With DFT (LDA), we obtain for a free-standing 2D crystal of ScSbSe₂S (remark: doubtful) an ionization potential (IP) of 5.08 eV.
With DFT (LDA), we obtain for a free-standing 2D crystal of monoclinic germanium arsenide (1 monolayer) an ionization potential (IP) of 5.44 eV.
Calculations on a sheet of Tl2O in R-3m (4 layers) with r2SCAN+rVV10 yield an ionization potential (IP) of 4.92 eV.
Calculations on the zincblende Si₀.₅Ge₀.₅(110) surface (H-terminated 13.7 Å slab) with rSCAN yield an ionization potential (IP) of 4.64 eV.
Calculations on the 2H-aluminum phosphide(101̄0) surface (13.3 Å thick film) with DFT (LDA) yield an ionization potential (IP) of 5.82 eV.
With DFT-PBEsol, we obtain for the MgK₂H₂F₂(001) surface in I4/mmm (6.6 Å thick film) an ionization potential (IP) of 4.19 eV.
Calculations on the (100) surface of K2S3 in Cmc21 (3.6 Å film) with revPBE yield an ionization potential (IP) of 4.58 eV.
Calculations on the ordered Sn₀.₅Ge₀.₅S₀.₅Te₀.₅(010) surface in Cm (4.2 Å thick film) with BLYP yield an ionization potential (IP) of 4.62 eV.
With DFT (LDA), we obtain for the (11-20) surface of MgZnO2 in P3m1 (8.2 Å film) an ionization potential (IP) of 5.99 eV.
Calculations on the (010) surface of Ga3As2Sb in Imm2 (18.6 Å film) with DFT-PBEsol yield an ionization potential (IP) of 4.54 eV.
In experiments on SiO2 (amorphous), the ionisation energy is 9.4 eV. With DFT-HSE06, we obtain for the alpha-quartz silica(0001) surface in P3₂21 (9.1 Å thick film) an ionization potential (IP) of 9.57 eV.
With PBE+D3, we obtain for the ordered AlP₀.₅As₀.₅(010) surface in Cm (7.9 Å thick film) an ionization potential (IP) of 5.39 eV.
In the lab, PbTe (Fm-3m) shows an ionisation energy of 5 eV (photoemission threshold). With DFT-PBEsol, we obtain for the rocksalt lead telluride(110) surface (11.5 Å thick film) an ionization potential (IP) of 4.54 eV.
Calculations on a free-standing 2D crystal of t-barium tetrafluorostannate (layer count 2) with rev-vdW-DF2 yield an ionization potential (IP) of 5.77 eV.
With DFT-PBE, we obtain for the BeCdSeTe(112̄0) surface in P3m1 (6.2 Å thick film) an ionization potential (IP) of 5.69 eV.
With HSE06@PBE, we obtain for the ordered Hf₀.₅Zr₀.₅O₂(010) surface in Pmmn (7.2 Å thick film) an ionization potential (IP) of 7.17 eV.
Calculations on a free-standing 2D crystal of ordered Sn₀.₅Ge₀.₅Se in Pmc2₁ (layer count 3) with DFT-PBE (remark: doubtful) yield an ionization potential (IP) of 3.79 eV.
Calculations on the NaKTe(001) surface in Pnma (9.2 Å thick film) with DFT-PBEsol yield an ionization potential (IP) of 3.49 eV.
With DFT-HSE06, we obtain for a free-standing 2D crystal of Cd₂AsPO₆ (remark: doubtful) an ionization potential (IP) of 8.41 eV.
With DFT-PBE, we obtain for a (001) film of ZnWO4 (about 7 Å thick, with Se for the outermost O) an ionization potential (IP) of 4.74 eV.
Calculations on the ordered PbS₀.₅Se₀.₅(112̄0) surface in R3m (8.4 Å thick film) with DFT (LDA) yield an ionization potential (IP) of 4.83 eV.
Calculations on a sheet of WSeTe with DFT-HSE06 yield an ionization potential (IP) of 5.22 eV.
Calculations on a free-standing 2D crystal of Ge₂SbBiSe₅ in P3m1 (1 monolayer) with rev-vdW-DF2 (remark: doubtful) yield an ionization potential (IP) of 5.55 eV.
With HSE06@PBE, we obtain for the M-type lutetium tantalate(010) surface in C2/c (10.9 Å thick film) an ionization potential (IP) of 8.46 eV.
With LAK, we obtain for the orthorhombic magnesium silicon nitride(010) surface (9.7 Å thick film) an ionization potential (IP) of 5.74 eV.
With DFT-PBE, we obtain for the (110) facet of calcium hydride fluoride (CaHF) in F4̄3m (5.7 Å thick film) an ionization potential (IP) of 4.62 eV.
Calculations on a free-standing 2D crystal of BiSbTe₃ in R3m (layer count 2) with PBE+D3(BJ) (remark: doubtful) yield an ionization potential (IP) of 4.78 eV.
Calculations on the (11-20) surface of Rb4PtPdC4 in P-3m1 (8.0 Å film) with revPBE yield an ionization potential (IP) of 1.98 eV.
Calculations on the (100) surface of CsNa2BO3 in Pmmn (14.7 Å film) with HSE06@PBE yield an ionization potential (IP) of 5.48 eV.
With DFT-PBEsol, we obtain for the wurtzite silicon carbide(101̄0) surface (H-terminated 13.3 Å slab) an ionization potential (IP) of 4.92 eV.
Calculations on the CdPb₄STe₄(112̄0) surface in R3m (6.6 Å thick film) with DFT (LDA) yield an ionization potential (IP) of 4.78 eV.
Calculations on the (110) facet of behierite (BTaO₄) (8.8 Å thick film) with HSE06@PBE yield an ionization potential (IP) of 9.23 eV.